DFT results

| compound | symmetry | case | expt. | method | remark | result |
|---|---|---|---|---|---|---|
| Sn3GeSi4C8 | R3m | - | - | PET-OMat-S (machine-learned potential) | - | C44 108.1 GPa; ω_max(Γ) of the simulation cell 817.0 cm^-1; ΔH_mix relative to SnSiC2 (R3m) and GeSiC2 (R3m) 15.32 meV per atom |
| ordered PbS0.25Se0.25Te0.5 | C2/m | - | - | PET-OMAD-S (machine-learned potential) | without LO-TO splitting | top zone-centre optical mode 162 cm^-1 |
| GaAlInN3 | P3m1 | - | - | GGA-PBEsol | - | computed largest E_g near the Fermi energy 1.385 eV; computed HOMO-LUMO energy gap ΔE_HL 1.385 eV |
| α-Si3N4 | P31c | C substitutional on N (CN) (site 4 of 4), 1 in 16 | - | GGA-PBEsol | doubtful: it includes the strain energy of another functional's geometry | ΔE_sub 4.13 eV |
| ordered LiTa0.5Nb0.5O3 | R3 | - | - | SevenNet-l3i5+D3(BJ) (machine-learned potential) | - | ΔH_mix relative to LiNbO3 (R3c) and LiTaO3 (R3c) 2.381 meV per atom |
| FeCoB2 | Amm2 | (010) surface, 5.7 Å film | - | GGA-PBE | - | electronic density of states near the Fermi level (within about 0.2 eV) 0.865 states/eV per atom; spin polarisation of the electronic states near the Fermi level -48.53 %; maximum spin magnetic moment on a single atom 2.083 μB |
| C49 TiSi2 | Cmcm | (001) surface, 8.9 Å film | TiSi2 (Fddd): work function = 4 eV | GGA-PBEsol | - | workfunction 4.55 eV |
| HfTiVN3 | P3m1 | O substitutional on N (O_{N}) (next to 3 Hf and 3 Ti), 16.7% O | - | LAK | - | electronic density of states near the Fermi level (within about 0.4 eV) 0.493 states/eV per atom |
| (11-20)-oriented InGaNAs surface | P3m1 | 3.8 Å film | - | GGA-PBE | - | surface energy 0.37 J m-2 |
| MnBi2Se2Te2 | R-3m | two-dimensional crystal, 2 layers | - | HSE | - | IP 5.66 eV |
| InAlSbBi | R3m | - | - | GGA-PBE | - | formation enthalpy -0.04 eV/atom |
| Y2Pt2BiSb | R3m | Si substitutional on Sb (SiSb), 1 in 4 | - | GGA-PBE | - | ΔE_sub 0.92 eV |
| ordered InTe0.125Se0.125S0.75 | Cm | - | - | r2SCAN+D3(BJ)-ATM | doubtful: it includes the strain energy of another functional's geometry | ΔH_mix relative to In4SeS3 (Pm) and In4TeS3 (Pm) 2.246 meV per atom |
| WRuN | P4/nmm | neutral vacancy on the Ru sublattice (VRu), 24-atom cell | - | DFT-LDA | - | electronic density of states near the Fermi level (within about 0.4 eV) 0.685 states/eV per atom |
| Ga2PAs | P3m1 | (11-20) surface, 5.9 Å film | - | PBE+D3(BJ) | - | E_vac − E_CBM 4.44 eV |
| In2GeSiO7 | Cm | Sn substituting for Ge, 1 in 4 | - | AM05 | - | computed largest E_g near the Fermi energy 2.419 eV; computed HOMO-LUMO energy gap ΔE_HL 2.419 eV |